| Compound | Symmetry | System | Method | Remark | Result |
|---|---|---|---|---|---|
| bare Ir(111) | - | ordered monolayer of the phosphonic acid C8H19O3P (R-PO(OH)2 → RPO3* + H2, R = octyl), 5.24 molecules per nm², 1 per cell | rev-vdW-DF2 | this kind of calculation missed its lab check | d_SAM (top uncoated-surface atom to top adsorbate atom, excl. H) 12.2 Å |
| the aqueous oxidation of the Si-Si bond of SiH3-SiH3 (a cluster model of silicon) by H2SO5 | - | 3 further explicit waters, etchant at 1 mol/L, its parts already together, one-step oxidation | LC-ωPBE-D3(BJ)/SMD//B3LYP-D4 | this method missed its lab check; the change with temperature is unreliable | log10 of the pseudo-first-order Eyring rate constant per bond in s⁻¹ at 80 °C and 1 mol/L preassociated etchant -10.6; log10 of the pseudo-first-order Eyring rate constant per bond in s⁻¹ at 130 °C and 1 mol/L preassociated etchant -8.7 |
| Cu substituting for Ni at the coincidence interface of Pnma NiSi(010) with Ta-terminated WC-type TaN(0001) | - | substituting for Ni 1.3 Å from the interface plane, one solute atom per 1.42 nm², matched at 5:19 surface cells, rotated by 7.4°, TaN strained by 3.5% and -3% | r²SCAN | not checked against measurements; an idealized interface, with no sites tried inside the TaN | segregation energy relative to a substitutional site in bulk NiSi (negative = favorable segregation) -0.43 eV |
| •Al≡N3 dangling bond with the Al replaced by Mg, near the interface of Si3N4 on polar-face Al0.25Ga0.75N | - | in the Al0.25Ga0.75N layer, 0.7 Å from its metal-polar (0001) boundary with Si3N4 (interface 1) | HISS | one site in one model; one charge is only metastable; the same calculation in HSE06 missed its lab check | 0/-1 CTL relative to the Al0.25Ga0.75N VBM 4.83 eV; -1/-2 CTL relative to the Al0.25Ga0.75N VBM 5.13 eV |
| amorphous HfO2 surface at a coverage of 6.7 F atoms per nm² | - | C atom (bonded to 3 H and Al; C-Al 1.94 Å) of intact adsorbed AlMe3, adsorption density 0.84 nm⁻² | HSE06 ΔSCF on r2SCAN+rVV10 geometries | its lab check passed, but had no case like this; one small patch, and a learned potential made the glass; the surface is metastable, as it has a lower form | C 1s binding energy (referenced to the vacuum level of the adsorbate-free surface, calibrated to one measured line) 288.33 eV |
| three-Ga-backed N dangling-bond trap near SiO2 on polar-face GaN | - | 0.8 Å into the GaN from interface 2, the N face, (000-1), of GaN against SiO2, total charge 0, reaction: N-H + H′2 → N-H′ + HH′ | r2SCAN+rVV10 | one path at one site in one model; not checked against measurements | initial-state energy relative to the isolated neutral passivated site and gas-phase H2 -0.12 eV; relative energy of the transition structure (zero: neutral passivated defect alone + gaseous H2) 1.99 eV; EFS relative to isolated neutral passivated site + H2(g) -0.12 eV |
| amorphous In-Ga-Zn oxide (In:Ga:Zn = 1:1:4) | - | O atom (bonded to 1 In, 1 Ga and 2 Zn; 3.50 Å from the defect) at an O vacancy with one H 3.6 Å away (charge -1; as H on metal; the missing O was bonded to 2 In and 2 Zn; the metals nearest to the vacant site are In at 1.8 Å, In at 2.1 Å, Zn at 2.3 Å, Zn at 2.4 Å and In at 3.5 Å) | r²SCAN | such values missed their lab check; a learned potential made the glass; it may ionize in a larger cell; metals trap two of the electrons, and in HSE06 such forms are almost never as stable as charge +1 | ¹⁷O C_Q 2.62 MHz; electric field gradient asymmetry parameter 0.69 |
| hexagonal lanthanum oxide | P-3m1 | Bi-on-La substitution (Bi_{La}), μ_tot(q = -1) = 1 μB, μ_tot(q = -2) = 0 μB | HSE | one charge is never the lowest (negative U); the same atoms are lower as another defect; such energies were too low in their lab check | Eem for electron capture at q = -1 (vertical, if radiative) 0.35 eV; E_opt (vertical), electron photoionization to the conduction band from charge -2 2.68 eV |
| isolated W adatom on Ta(110) with 25% Ti in the top layer | - | - | transition-state theory on PBEsol | not checked against measurements; the added element's arrangement is assumed | k_hop per path along the easiest direction (T = 25 °C) 0.0078 s⁻¹; k_hop per path along the easiest direction (T = 100 °C) 6.1 s⁻¹; k_hop per path along the easiest direction (T = 250 °C) 12000 s⁻¹; k_hop per path along the easiest direction (T = 400 °C) 810000 s⁻¹ |
| AlPt | P2_13 | freestanding 1.22-nm-thick (100)-oriented thin film, 10 atomic layers, Al/Pt termination on both surfaces, each cut 0.92 Å above the next Al/Pt layer, ordered O adlayer on the top surface at 4.2 atoms/nm², T = 300 K, transport along the higher-conductance in-plane <100> direction, projected onto atomic spheres | r²SCAN | - | relative contribution of adsorbed oxygen to the ballistic conductance 3.0 %; relative contribution of atomic layer 1 from the top (aluminum and platinum) to the ballistic conductance 11.0 %; relative contribution of atomic layer 2 from the top (aluminum and platinum) to the ballistic conductance 10.7 %; relative contribution of atomic layer 3 from the top (aluminum and platinum) to the ballistic conductance 9.9 %; relative contribution of atomic layer 4 from the top (aluminum and platinum) to the ballistic conductance 10.0 %; relative contribution of atomic layer 5 from the top (aluminum and platinum) to the ballistic conductance 8.4 % |
| amorphous InGaZnO4 | - | reaction In-O + NH3 → In-NH2 + H-O of one molecule with one In-O bond, at one 2.09 Å bond picked for a low transition state, with the attacked In bonded to 5 O, and the leaving O to 1 Zn and 2 In at angles of 93° and 132° to the bond | r2SCAN+rVV10 | not checked against measurements; a learned potential made the glass; other bonds change too; the search is unsure in glasses with a metal; includes a lasting rearrangement of the glass | relative energy ΔE of the reactant complex (free gas + empty glass = 0) -0.02 eV |
| interstitial O atom beneath the Pt(111) surface | - | 5 O adatoms per cell (10.6 nm⁻²), the most weakly bound one moved to its preferred site between 2.15 and 4.3 Å deep while the rest remain adsorbed | BEEF-vdW on rescaled rev-vdW-DF2 geometries | the same calculation in rev-vdW-DF2 missed its lab check on pure metals; the layer reconstructs the surface, and other reconstructions may be lower; a whole plane shifted sideways, so it may depend on the slab's size; metastable, as a structure with a displaced host atom lies lower | E_rel with respect to O_ads 1.57 eV |